Computed values

When Ag5PS4Cl2 (Amm2, orthorhombic) is calculated with r2SCAN, the single-crystal elastic constant C44 is 11.8 GPa, the single-crystal elastic constant C55 is 10.8 GPa and the single-crystal elastic constant C66 is 3.3 GPa.
When La3Ru2Si4 (lanthanum ruthenium silicide) (C2/m, monoclinic) is calculated with r2SCAN, the single-crystal elastic constant C46 is 10.0 GPa.
We ran r2SCAN+rVV10 on orthorhombic acetic acid (C2H4O2) and found that its single-crystal elastic constant C11 is 23.7 GPa, its single-crystal elastic constant C12 is 8.3 GPa, its single-crystal elastic constant C13 is 10.1 GPa, its single-crystal elastic constant C22 is 16.1 GPa, its single-crystal elastic constant C23 is 9.7 GPa and its single-crystal elastic constant C33 is 16.2 GPa.
We ran r2SCAN+rVV10 on KPrSiSe4 (P2_1, monoclinic) and found that its single-crystal elastic constant C46 is -0.4 GPa.
We ran r2SCAN+rVV10 on silver(I) cyanate (P2_1/m, monoclinic) and found that its single-crystal elastic constant C44 is 11.3 GPa, its single-crystal elastic constant C55 is 7.1 GPa, its single-crystal elastic constant C66 is 5.9 GPa, its single-crystal elastic constant C15 is -0.6 GPa, its single-crystal elastic constant C25 is 7.1 GPa and its single-crystal elastic constant C35 is 3.6 GPa.
We ran r2SCAN+rVV10 on BaAlSbS4 (P2_1/m, monoclinic) and found that its single-crystal elastic constant C46 is -3.2 GPa.
We ran r2SCAN on C54-titanium disilicide and found that its single-crystal elastic constant C11 is 338 GPa, its single-crystal elastic constant C12 is 21.5 GPa, its single-crystal elastic constant C13 is 87.6 GPa, its single-crystal elastic constant C22 is 325 GPa, its single-crystal elastic constant C23 is 25.3 GPa and its single-crystal elastic constant C33 is 430 GPa.
When spinel zinc aluminum sulfide is calculated with r2SCAN, the single-crystal elastic constant C11 is 135 GPa, the single-crystal elastic constant C12 is 74.7 GPa and the single-crystal elastic constant C44 is 72.1 GPa.
We ran r2SCAN on intermetallic Ta8Pd (I4/mmm, tetragonal) and found that its single-crystal elastic constant C11 is 304 GPa, its single-crystal elastic constant C12 is 161 GPa, its single-crystal elastic constant C13 is 164 GPa, its single-crystal elastic constant C33 is 290 GPa, its single-crystal elastic constant C44 is 81.3 GPa and its single-crystal elastic constant C66 is 87.4 GPa.
We ran r2SCAN on FeCoP2 (iron cobalt phosphide) (Pmc2_1, orthorhombic) and found that its single-crystal elastic constant C44 is 153 GPa, its single-crystal elastic constant C55 is 140 GPa and its single-crystal elastic constant C66 is 151 GPa.
When zinc tantalate (Pbcn, orthorhombic) is calculated with r2SCAN, the single-crystal elastic constant C11 is 265 GPa, the single-crystal elastic constant C12 is 126 GPa, the single-crystal elastic constant C13 is 152 GPa, the single-crystal elastic constant C22 is 253 GPa, the single-crystal elastic constant C23 is 134 GPa and the single-crystal elastic constant C33 is 306 GPa.
When AuGe2S2 (C2/m) is calculated with r2SCAN+rVV10 (remark: elastically unstable), the single-crystal elastic constant C46 is 2.9 GPa.
When Al4(P2S6)3 (C2) is calculated with r2SCAN+rVV10, the single-crystal elastic constant C11 is 125 GPa, the single-crystal elastic constant C12 is 30.3 GPa, the single-crystal elastic constant C13 is 3.7 GPa, the single-crystal elastic constant C22 is 126 GPa, the single-crystal elastic constant C23 is 4.0 GPa and the single-crystal elastic constant C33 is 35.6 GPa.
When Mg3WO6 (R-3) is calculated with r2SCAN, the single-crystal elastic constant C15 is 26.0 GPa.
When FeV3O8 (iron vanadium oxide) (P-1, triclinic) is calculated with r2SCAN+U, the single-crystal elastic constant C11 is 242 GPa, the single-crystal elastic constant C12 is 114 GPa, the single-crystal elastic constant C13 is 119 GPa, the single-crystal elastic constant C22 is 235 GPa, the single-crystal elastic constant C23 is 137 GPa and the single-crystal elastic constant C33 is 259 GPa.
We ran r2SCAN on Er3Si3O10F (P21/c) and found that its single-crystal elastic constant C11 is 225 GPa, its single-crystal elastic constant C12 is 89.4 GPa, its single-crystal elastic constant C13 is 124 GPa, its single-crystal elastic constant C22 is 221 GPa, its single-crystal elastic constant C23 is 80.8 GPa and its single-crystal elastic constant C33 is 224 GPa.
When Pd5TlP (P4/mmm) is calculated with r2SCAN, the single-crystal elastic constant C11 is 222 GPa, the single-crystal elastic constant C12 is 166 GPa, the single-crystal elastic constant C13 is 109 GPa, the single-crystal elastic constant C33 is 237 GPa, the single-crystal elastic constant C44 is 47.3 GPa and the single-crystal elastic constant C66 is 99.0 GPa.
When UH8C14O6 (C2/m) is calculated with r2SCAN+rVV10 (remark: elastically unstable), the single-crystal elastic constant C46 is -0.3 GPa.
We ran r2SCAN on RuIrF6 (ruthenium iridium fluoride) (R-3, rhombohedral) and found that its single-crystal elastic constant C11 is 94.0 GPa, its single-crystal elastic constant C12 is 26.0 GPa, its single-crystal elastic constant C13 is 54.2 GPa, its single-crystal elastic constant C33 is 96.4 GPa, its single-crystal elastic constant C44 is 57.0 GPa and its single-crystal elastic constant C14 is -28.3 GPa.
We ran r2SCAN on TaPd12In3 (P4/mmm) and found that its single-crystal elastic constant C11 is 231 GPa, its single-crystal elastic constant C12 is 145 GPa, its single-crystal elastic constant C13 is 142 GPa, its single-crystal elastic constant C33 is 220 GPa, its single-crystal elastic constant C44 is 81.8 GPa and its single-crystal elastic constant C66 is 90.1 GPa.
We ran r2SCAN on Ba2NbWN5 (barium niobium tungsten nitride) (Cmc2_1, orthorhombic) and found that its single-crystal elastic constant C44 is 46.2 GPa, its single-crystal elastic constant C55 is 35.7 GPa and its single-crystal elastic constant C66 is 46.4 GPa.
When Ba2Cu3VS6 (barium copper vanadium sulfide) (C2/c, monoclinic) is calculated with r2SCAN, the single-crystal elastic constant C44 is 18.8 GPa, the single-crystal elastic constant C55 is 16.6 GPa, the single-crystal elastic constant C66 is 19.5 GPa, the single-crystal elastic constant C15 is -10.3 GPa, the single-crystal elastic constant C25 is -5.1 GPa and the single-crystal elastic constant C35 is -10.7 GPa.
We ran r2SCAN+rVV10 on CaPO3F·2H2O (P-1, triclinic) and found that its single-crystal elastic constant C24 is 1.5 GPa, its single-crystal elastic constant C25 is 3.9 GPa, its single-crystal elastic constant C26 is 13.1 GPa, its single-crystal elastic constant C34 is -3.9 GPa, its single-crystal elastic constant C35 is 1.6 GPa and its single-crystal elastic constant C36 is -2.1 GPa.
When intermetallic LaSc2Zn9 (R-3m, rhombohedral) is calculated with r2SCAN, the single-crystal elastic constant C11 is 143 GPa, the single-crystal elastic constant C12 is 56.1 GPa, the single-crystal elastic constant C13 is 57.5 GPa, the single-crystal elastic constant C33 is 148 GPa, the single-crystal elastic constant C44 is 55.6 GPa and the single-crystal elastic constant C14 is 1.4 GPa.
We ran r2SCAN on NaAl(AsO4)F (C2/c, monoclinic) and found that its single-crystal elastic constant C46 is 15.0 GPa.
When intermetallic Mn3Fe (Immm, orthorhombic) is calculated with r2SCAN, the single-crystal elastic constant C44 is 90.3 GPa, the single-crystal elastic constant C55 is 115 GPa and the single-crystal elastic constant C66 is 121 GPa.
We ran r2SCAN on Er(HSO4)3-II and found that its single-crystal elastic constant C44 is 21.7 GPa, its single-crystal elastic constant C55 is 34.0 GPa, its single-crystal elastic constant C66 is 33.6 GPa, its single-crystal elastic constant C15 is -5.3 GPa, its single-crystal elastic constant C25 is -3.1 GPa and its single-crystal elastic constant C35 is -9.4 GPa.
We ran r2SCAN+rVV10 on La4PtPTe2 (P2/m, monoclinic) and found that its single-crystal elastic constant C11 is 87.5 GPa, its single-crystal elastic constant C12 is 48.5 GPa, its single-crystal elastic constant C13 is 45.8 GPa, its single-crystal elastic constant C22 is 105 GPa, its single-crystal elastic constant C23 is 51.0 GPa and its single-crystal elastic constant C33 is 95.6 GPa.
We ran r2SCAN on BaSc2S4 (Cmcm) and found that its single-crystal elastic constant C11 is 132 GPa, its single-crystal elastic constant C12 is 44.2 GPa, its single-crystal elastic constant C13 is 41.0 GPa, its single-crystal elastic constant C22 is 108 GPa, its single-crystal elastic constant C23 is 58.1 GPa and its single-crystal elastic constant C33 is 115 GPa.
When Y5Si2As2 (Cmce) is calculated with r2SCAN, the single-crystal elastic constant C44 is 38.0 GPa, the single-crystal elastic constant C55 is 50.5 GPa and the single-crystal elastic constant C66 is 19.4 GPa.
We ran r2SCAN on intermetallic NiCu3 (Imm2, orthorhombic) and found that its single-crystal elastic constant C44 is 47.9 GPa, its single-crystal elastic constant C55 is 59.8 GPa and its single-crystal elastic constant C66 is 51.4 GPa.
We ran r2SCAN on ordered Mg0.5Zn0.5Al2 (Cmc2_1, orthorhombic) and found that its single-crystal elastic constant C44 is 34.9 GPa, its single-crystal elastic constant C55 is 39.8 GPa and its single-crystal elastic constant C66 is 32.5 GPa.